Computed values

With HSE06 hybrid DFT, we obtain for HfIrCu (Cmcm) a Debye characteristic temperature from elastic data of 280.8 K.

With DFT (PBEsol), we obtain for NiAl2 (P-3m1) an in-plane ρλ product of 9.863 10⁻¹⁶ Ω m² and a ρλ figure of merit for c-axis transport of 9.072 10⁻¹⁶ Ω m².

Calculations on P2S (P2_1/m) with M08-HX yield a calculated VBM–CBM gap of 2.47 eV.

Calculations on Zr2S3Te (Pm) with HSE06+D3(BJ) yield a cell volume per atom of 23.5 A^3/atom.

Calculations on In5GaN6 (C222) with DFT (PBEsol) yield a Debye characteristic temperature from elastic data of 397.9 K.

With LDA+U, we obtain for Sn2NiF6 (P-3) a total magnetic moment per atom of 0.22 μ_B/atom.

Calculations on Si5C2Ge3 (Cm) with r2SCAN meta-GGA yield an a-axis length of 11.95 angstrom, a unit-cell parameter b of 3.541 angstrom, a c lattice constant of 8.741 angstrom, a density of 3.951 g/cm³, an average distance from each atom to its closest neighbor of 2.051 angstrom and a β (conventional cell) of 119.6 degrees.

Calculations on B20 ruthenium monosilicide with CHGNet 0.3.0 (machine-learned potential) (remark: without LO-TO splitting) yield a highest-frequency Γ mode without LO–TO splitting of 235 cm⁻¹.

With r2SCAN meta-GGA, we obtain for Mo2C (P-3m1) a lowest zone-center optical phonon frequency (negative if imaginary) of 190.1 cm⁻¹.

With HSE06 hybrid DFT, we obtain for Zn6S5O (Pm) a cell volume per atom of 18.5 A^3/atom.

With DFT (PBEsol), we obtain for Zn2P (C2/m) a unit-cell parameter b of 3.166 angstrom, a c lattice constant of 10.78 angstrom, a density of 5.786 g/cm³, an average distance from each atom to its closest neighbor of 2.491 angstrom and an average distance d_avg from Zn to the 6 nearest atoms of 2.621 angstrom.

Calculations on NaSc2NbO6 (R3) with DFT (PBEsol) yield a cell volume per atom of 12.0 A^3/atom.